| Compound | Space group | System | Method | Defect formation energy [eV] |
|---|---|---|---|---|
| Sn5Ge7 | P3m1, #156 | neutral missing germanium atom (site 7 of 7), 36-site supercell, μ_Sn at the Sn-rich limit | r²SCAN | 2.0 |